perovskite CaTiO3 with 4 Ca replaced by Y and 4 Ti by Al in a supercell of 8 formula units, one quasi-random cell, stress-free, space group P1, pseudocubic axes a ≤ b ≤ c | DFT-PBEsol (remark: not checked against measurements; the perovskite cell's tilts and polarity may come from its cation order) | average inter-octahedral bond angle at the shared anions 152.2 ° | largest deviation of α, β or γ from 90° 1.6 °
bare (111) face of copper, hydridodimethylaluminium adsorbed, 0.88 nm² cell | RPBE//r²SCAN+rVV10 (remark: not checked against measurements) | molecular E_ads, negative for exothermic adsorption -0.57 eV